β-Si3N4(0001) termination carrying 6.0 NH2 + 6.0 NH per nm², C atom (bonded to 3 H and C; one of 4 alike) of intact adsorbed Hf(OEt)4, coverage 0.67 per nm² by r2SCAN+rVV10 => C-H bond distance 1.09 Å, bond length d(C-C) 1.52 Å, height above the topmost non-hydrogen atom of the adsorbate-free surface 3.6 Å
amorphous SiO2 bearing 4.1 OH groups per square nanometer, C atom (bonded to 3 H and Al) of intact adsorbed AlMeCl2, coverage 0.69 per nm² by r2SCAN+rVV10 (remark: one small patch, and a learned potential made the glass; the surface is metastable, as it has a lower form) => C-H bond distance 1.09 Å, C-Al bond distance 1.93 Å, height above the topmost non-hydrogen atom of the adsorbate-free surface 2.2 Å
bare Mo(110) surface, C atom (in C5H5; bonded to H and 2 C, and to 2 Mo of the surface; one of 4 alike) of the adsorbed product of the step RuCp2 → Ru(C5H5)* + C5H5*, coverage 0.89 per nm² by r2SCAN+rVV10 (remark: the product may have lower forms) => C-H bond distance 1.08 Å, d_min(C–C) 1.47 Å, longest C–C bond 1.49 Å, d_min(C_ads–Mo_surf) 2.35 Å, distance from C to the farthest surface Mo atom bonded to it 2.51 Å, height above the topmost non-hydrogen atom of the adsorbate-free surface 2.0 Å
dimerized (100) surface of Si0.5Ge0.5 with (2×1) periodicity and one hydrogen atom adsorbed on each dimer atom, C atom (in C3H9Si; bonded to 3 H and Si; one of 3 alike) of the adsorbed product of the step Si-H* + SiMe3(NMe2) → Si-SiMe3* + HNMe2, coverage 0.82 per nm² by r2SCAN+rVV10 (remark: one random arrangement of the alloy; the product may have lower forms) => C-H bond distance 1.09 Å, C-Si bond distance 1.87 Å, height above the topmost non-hydrogen atom of the adsorbate-free surface 2.8 Å